compound, space group, functional, atomic volume [Å3/atom]
hexagonal HfV, P6̄m2, GGA-PBEsol, 18